DFT results

| Crystal | Space group | System | Functional | Remark | Result |
|---|---|---|---|---|---|
| cubic InAs | F4̄3m, No. 216 | under uniaxial strain perpendicular to (111), in-plane lattice parameters fixed | PBEsol | - | true tensile stress at 16.1% strain 9.87 GPa; true tensile stress at 18% strain 9.73 GPa; true tensile stress at 21% strain 8.65 GPa |
| TaAl3 | I4/mmm | D022 structure, in uniaxial strain normal to (001), lateral lattice held | RPBE | past the first instability in r2SCAN | true tensile stress at 18% strain 26.5 GPa; true tensile stress at 21% strain 27.4 GPa; true tensile stress at 24% strain 27.7 GPa; true tensile stress at 27% strain 27.4 GPa; true tensile stress at 30% strain 26.7 GPa |